DFT results

r²SCAN gives the Ti–Ti solute pair (both atoms on Al lattice sites) in copper dialuminide (No. 140) (θ-phase supercell with 96 lattice sites) a Ti–Ti distance in the lowest-energy configuration found of 2.92 Å.